Computed values

Formula & Space group & Case & Method & Remark & Result \\
\hline
In3 Sn1 & No. 225 & - & DFT (r2SCAN) & doubtful & N(E) within ~0.4 eV of E$_F$ 0.423 states/eV per atom \\
As1 Ga1 In2 P2 & No. 156 & Cd substitutional on In (site 4 of 4), 1 of 12 replaced & PBE+D3(BJ) & doubtful: it includes the strain energy of another functional's geometry & substitutional energy 0.89 eV \\